First-principles data

Q: What does HSE06+D3(BJ) give for At2 C1 La2 in P-3m1?
A: The calculated minimum direct band gap is 0.973 eV.

Q: What does HSE06+D3(BJ) give for C8H26Al2N4 in P-1 (under 4.5 GPa pressure)?
A: The calculated minimum direct band gap is 5.287 eV and the hole effective mass m_h* harmonically averaged over directions is 2.767 m0.

Task: estimate the revPBE0 result for Cu2 Hg1 S2 Te2 Zr1 in C2 (under uniaxial strain of -2.25% in the [001] direction, other dimensions fixed).
Answer: calculated minimum direct band gap 1.851 eV

Task: estimate the HSE12s result for ordered GeSe0.25Te0.75 in Pm (-0.8% strain applied along the [100] axis).
Answer: calculated minimum direct band gap 0.564 eV

Q: What does r2SCAN+D3(BJ) give for NaC9H7O7 in P-1 (-1% strain applied along the [001] axis)?
A: The calculated minimum direct band gap is 3.590 eV.

Task: estimate the DFT-HSE06 result for scandium(III) selenide in Fddd.
Answer: calculated minimum direct band gap 1.502 eV
In experiments on it, the band gap is 2.13 eV.

Q: What does TASK give for Ba2HgAs2 in Cmc21 (-1.6% biaxial strain in the (001) plane)?
A: The calculated minimum direct band gap is 0.764 eV.

Q: What does SCAN give for C2H5O3Re in P21/c (at 6 GPa)?
A: The calculated minimum direct band gap is 3.687 eV.

Q: What does revM11 give for C10H6F6N2O2 in P-1 (at 6 GPa)?
A: The calculated minimum direct band gap is 9.216 eV.

Task: estimate the AK13 result for Ag2 S4 Sb1 Sc1 in P2/m.
Answer: calculated minimum direct band gap 1.431 eV

Task: estimate the sX-LDA result for N2 O1 S1 Sb2 Th4 in C222.
Answer: calculated minimum direct band gap 0.463 eV and median optical excitation energy 3.018 eV

Q: What does DFT-HSE06 give for Al1 Ga1 In2 Se6 in P1?
A: The calculated minimum direct band gap is 2.012 eV.